Simulation summary

formula, method, "Ti–Cl bond distance (reacting bond, first reactant) [Å]", Mayer bond order in reactant 1 of the Ti–Cl bond involved in the reaction, Hirshfeld charge q_Ti in reactant 1 [e], length of the reacting H–O bond in the second reactant [Å], BO_Mayer(H–O) of the reacting bond in reactant 2
protonolysis reaction Ti(OH)Cl3(g) + H2O(g) → Ti(OH)2Cl2(g) + HCl(g), ωB97X-D3(BJ), 2.17, 1.14, 0.50, 0.96, 1.00